DFT results

magnesium orthosilicate [I-42d] by DFT (LDA) => calculated electronic band gap 4.59 eV; vs experimental value: Mg2SiO4 (forsterite, Pnma): band gap = 8.7 eV (300 K, normal-incidence specular reflectance)
KCuH3 [I4/mmm] by DFT-r2SCAN => bulk elastic modulus 22 GPa
Sc3GaAl4N8 [Cm], biaxially strained by -1% in the (010) plane by DFT-HSE06 => lattice constant a 20.83 angstrom, unit-cell edge length b 3.292 angstrom, lattice constant c 5.696 angstrom, theoretical density 3.752 g/cm3, nearest-neighbor distance averaged over all atoms 1.922 angstrom, shortest center-to-vertex distance in the Ga coordination polyhedron 1.903 angstrom
Ta5Nb3 [P4/mmm], ε_biax = +1.5% in the (001) plane, all other strains zero by DFT-r2SCAN => electronic density of states near the Fermi level (within about 0.2 eV) 1.434 states/eV per atom, average in-plane normal stress (+ tensile, − compressive) 6.207 GPa
C28H22O2S4 [P21/c], pressure: 1.5 GPa by HSE06+D3(BJ) (remark: doubtful: the cell isn't fully relaxed) => calculated direct gap Eg,dir 1.896 eV, hole eff. mass (directional harmonic avg.) 1.258 m0
NbW2MoS8 [P3m1] by r2SCAN+rVV10 => heat of formation -1.07 eV per atom
VS2H [R3m], on the lattice of NbS2H by r2SCAN+D3(BJ) => polycrystalline shear modulus in the Voigt-Reuss-Hill approximation 23.43 GPa, E_VRH 54.54 GPa, elastic tensor component C11 125.6 GPa, elastic tensor component C12 48.18 GPa, elastic tensor component C13 -2.21 GPa
C6FI2N3O6 [C2], uniaxial [001] strain of +2% by B1WC => calculated electronic band gap 3.20 eV
La3Zn2N3P2 [I4/mmm] by HISS => electronic density of states near the Fermi level (within about 0.2 eV) 0.269 states/eV per atom
Rh3Ni5 [Cmmm] by DFT-r2SCAN => heat of formation 0.02 eV per atom
Mg2NbN3 [C2/c] by DFT-HSE06 => calculated electronic band gap 2.37 eV
Hf4CoNi3Si4 [Pmm2] by PET-OMat-S (machine-learned potential) => heat of formation -0.42 eV per atom
Y3Au2Mg3 [P-62m] by DFT-PBEsol => electronic density of states near the Fermi level (within about 0.2 eV) 0.844 states/eV per atom
bismuth oxytelluride [I4/mmm] by SevenNet-0 (machine-learned potential) => polycrystalline shear modulus in the Voigt-Reuss-Hill approximation 30.52 GPa, E_VRH 79.10 GPa, elastic tensor component C11 112.9 GPa, elastic tensor component C12 65.38 GPa, elastic tensor component C13 40.63 GPa, elastic tensor component C33 80.57 GPa
CaFeRhP2 [F222], I-4m2-ordered by DFT-PBEsol (remark: doubtful: it relaxed to a cell whose proportions differ from the given one's by over 8%) => calculated electronic band gap 0.00 eV
LaFeIrSi2 [I-4m2] by vdW-DF-cx => calculated electronic band gap 0.00 eV
CsScH2P2O8 [P21/c], uniaxial [100] strain of +3% by HSEsol+SOC => effective mass of electrons 0.98 m0
Nb3Ru3Ga2 [R3m], in the V3Ru3Ga2 lattice by DFT-r2SCAN => nearest-neighbor distance averaged over all atoms 2.553 angstrom, average distance from the Nb site to the atoms in its nearest-neighbour shell 2.671 angstrom
HgCuO [P21/m] by DFT-r2SCAN (remark: doubtful) => hole eff. mass (directional harmonic avg.) 0.739 m0
C15 TaCo2 [Fd-3m] by OFR2 => magnetization M 0.22 Bohr magnetons per atom
gallium niobate [C2/m], uniaxial [100] strain of +0.75% by PET-OMat-S (machine-learned potential) => E(ε) − E(0) 0.311 meV atom⁻¹, tension-positive uniaxial stress 1.039 GPa
Nb2SiC [P63/mmc], biaxially strained by -1% in the (0001) plane by WC => electronic density of states near the Fermi level (within about 0.2 eV) 0.362 states/eV per atom
Ti3Co5 [Cmmm] by MACE-MPA-0 (machine-learned potential) => heat of formation -0.35 eV per atom
KBiRu2O6 [P4/mmm] by LAK => calculated electronic band gap 0.00 eV